DFT results

| Crystal | Space group | System | Theory | Remark | Result |
|---|---|---|---|---|---|
| Cu | Fm-3m | Pt_Cu | RPBE + defect scattering theory | spin-orbit coupling would change it | residual resistivity in the dilute limit 1.54 μΩ cm per at.% |
| gaseous AlCl(NMe3) | - | name: chloro(trimethylamine)aluminium | binary-encounter-Bethe (BEB) theory on Hartree-Fock orbitals with an ωB97M-V threshold | not checked against measurements | total electron-impact ionization cross section at 50 eV 16.4 Å²; total electron-impact ionization cross section at 70 eV 16.9 Å²; total electron-impact ionization cross section at 100 eV 16.1 Å²; total electron-impact ionization cross section at 200 eV 12.4 Å²; total electron-impact ionization cross section at 500 eV 7.15 Å²; total electron-impact ionization cross section at 1000 eV 4.30 Å² |
| dissociation of adsorbed SiCl2 into adsorbed SiCl and Cl on Ni/Si-terminated NiSi(010) (b < a < c setting) | - | - | harmonic transition-state theory on optB88-vdW//rev-vdW-DF2 | the same calculation in rev-vdW-DF2 missed its lab check on barriers; the surface itself rearranges | log10 of the forward rate constant in s⁻¹ (200 °C) 8.3; log10 of the forward rate constant in s⁻¹ (300 °C) 9.1; log10 of the forward rate constant in s⁻¹ (400 °C) 9.6; log10 of the backward rate constant in s⁻¹ (300 °C, per site at unit coverages) 6.0; log10 of the reaction probability per collision from the gas (300 °C) 0.0 |
| Mn impurity at the (10-12) symmetric tilt boundary with [1-210] tilt axis in hexagonal close-packed Ru | - | solute on the most highly compressed Ru site, 0.69 nm² of boundary per solute atom | r²SCAN | this method missed its lab check | segregation energy from a substitutional site in bulk Ru (negative if bound) -0.38 eV |
| an isolated pair of neutral Ga and Cs atoms | - | lowest electronic state found, the interaction energy over the bare nuclei's repulsion | scalar-relativistic r2SCAN | not checked against measurements | screening function (2.2 Å apart) 0.000176; screening function (2.4 Å apart) 5.64e-05; screening function (2.6 Å apart) -1.54e-05; screening function (2.8 Å apart) -5.64e-05 |
| amorphous SiO2 with 4.1 Si-CH3 per nm² | - | band of the antisymmetric C-H stretch of CH3 bonded to Si (11 modes per cell), cell area 1.5 nm² | rev-vdW-DF2 | one small patch, and a learned potential made the glass | mean length of the stretching bonds 1.100 Å |
| aqueous conversion of [Cu(C6H5N3)(H2O)2]⁺ (distorted T-shaped, singlet, ligand bound by 1 ring N, protonated at ring N) to [Cu(C6H5N3)(H2O)3]⁺ (tetrahedral, singlet, ligand bound by 1 ring N, protonated at ring N) | - | balanced by liquid water; ligand, in any protonation state: benzotriazole | PBE0-D3(BJ)/SMD//B3LYP-D4 with no outer waters | not checked against measurements | standard Gibbs energy change at 25 °C 9.3 kJ/mol |
| gas-phase dissociative ionization e⁻ + Mo(SiMe3)F5 → MoF5⁺ + SiMe3 + 2 e⁻ | - | - | ωB97M-V//ωB97X-D3(BJ) | not checked against measurements; the neutral has a lower form | thermochemical threshold energy at 0 K 11.81 eV |